DFT results

crystal  space group  method  saturation magnetization [T]  spin polarization of the density of states at the Fermi level [%]
cubic Hg3K4CsF12  Im-3, #204  r2SCAN  0.029  -100